DFT results

Within DFT-LDA, a 2D sheet of Ge2RhVTe6 (R3) (2 layers) is found to have a magnetic moment of 0.20 Bohr magnetons per atom.
Within DFT (PBEsol), the (110) rocksalt nickelous oxide surface (4.4 Å film) (remark: not the ground state; doubtful) is found to have a magnetic moment of 0.06 Bohr magnetons per atom.
Within DFT-LDA, VPBr (P63mc) is found to have a magnetic moment of 0.06 Bohr magnetons per atom.
the (001) trirutile iron(III) tellurate surface (4.5 Å film) was studied in DFT (PBE) (remark: not the ground state), where its magnetic moment equals 0.88 Bohr magnetons per atom.
The (001) surface of Cr (Im-3m) (12.7 Å film) was studied in r2SCAN meta-GGA (remark: doubtful), where its magnetic moment equals 0.46 Bohr magnetons per atom.
SrBaIrO4 (I4mm) was studied in DFT (PBE) (remark: doubtful), where its magnetic moment equals 0.06 Bohr magnetons per atom.
Within DFT (PBE), the (100) MnCoB2 surface (Pmn21) (7.6 Å film) is found to have a magnetic moment of 0.52 Bohr magnetons per atom.
A (110) film of Co (about 9 Å thick, with Ni for the outermost Co) was studied in DFT (PBEsol), where its magnetic moment equals 1.39 Bohr magnetons per atom.
Within r2SCAN meta-GGA, popovite (Cu5As2O10) (remark: doubtful) is found to have a magnetic moment of 0.18 Bohr magnetons per atom.
CdCl2-type nickelous iodide was studied in rev-vdW-DF2 (remark: not the ground state), where its magnetic moment equals 0.66 Bohr magnetons per atom.
the (100) tetragonal rutile vanadium(IV) oxide surface (6.8 Å film) was studied in DFT (PBEsol), where its magnetic moment equals 0.33 Bohr magnetons per atom.
Within r2SCAN meta-GGA, Ca2ZrRuO6 (I4/m) is found to have a magnetic moment of 0.20 Bohr magnetons per atom.
Within vdW-DF2, the (0001) Fe3Ni2 surface (R-3m) (12.1 Å film) is found to have a magnetic moment of 1.91 Bohr magnetons per atom.
the (010) CoNiCu surface (Imm2) (9.0 Å film) was studied in r2SCAN meta-GGA, where its magnetic moment equals 0.87 Bohr magnetons per atom.
Within DFT (PBE), CoAg3 (Pm-3m) (remark: not the ground state) is found to have a magnetic moment of 0.43 Bohr magnetons per atom.
Within DFT (PBE), NiPd (R-3m) is found to have a magnetic moment of 0.53 Bohr magnetons per atom.
the (010) BaCoMnGe2 surface (Fdd2) (5.3 Å film) was studied in PW91, where its magnetic moment equals 0.80 Bohr magnetons per atom.
the (110) MnNiAgGa surface (P4mm) (8.1 Å film) was studied in DFT (PBE), where its magnetic moment equals 0.93 Bohr magnetons per atom.
Within DFT (PBE), the (110) surface of bcc Fe (Im-3m) (3.9 Å film) is found to have a magnetic moment of 2.56 Bohr magnetons per atom.
Within DFT (PBEsol), the (110) surface of CoCu2 (C2/m) (9.4 Å film) is found to have a magnetic moment of 0.54 Bohr magnetons per atom.
Within r2SCAN meta-GGA, the (001) surface of LaMnSi2 (Cmcm) (8.1 Å film) is found to have a magnetic moment of 0.77 Bohr magnetons per atom.
Within r²SCAN+D3(BJ), the (0001) MgCuO3 surface (R-3) (18.2 Å film) is found to have a magnetic moment of 0.20 Bohr magnetons per atom.
Within DFT (PBEsol), NiNbO4 (P2/c) is found to have a magnetic moment of 0.17 Bohr magnetons per atom.
the (100) TiNiSi-type MnCoSi surface (8.6 Å film) was studied in DFT (PBE), where its magnetic moment equals 1.35 Bohr magnetons per atom.
Within DFT (PBEsol), Pb2ZrRuO6 (I4/m) is found to have a magnetic moment of 0.20 Bohr magnetons per atom.
Within LDA (VWN), the (11-20) RhCo surface (P-6m2) (7.9 Å film) is found to have a magnetic moment of 1.19 Bohr magnetons per atom.
the (0001) chi-WCo3 surface (8.1 Å film) was studied in DFT (PBE), where its magnetic moment equals 0.33 Bohr magnetons per atom.
SrEuTi2O6 (Fm-3m) was studied in DFT (PBE), where its magnetic moment equals 0.68 Bohr magnetons per atom.
Within DFT (PBE), Mn2Ru3 (Immm) (remark: not the ground state) is found to have a magnetic moment of 0.65 Bohr magnetons per atom.
Within DFT (PBEsol), the (001) surface of beta-FeB (Pnma) (8.0 Å film) is found to have a magnetic moment of 0.90 Bohr magnetons per atom.
the (110) Al2MnCu surface (P4/mmm) (5.9 Å film) was studied in r2SCAN meta-GGA, where its magnetic moment equals 0.76 Bohr magnetons per atom.
the (111) L12 MnPt3 surface (4.4 Å film) was studied in DFT-LDA, where its magnetic moment equals 1.09 Bohr magnetons per atom.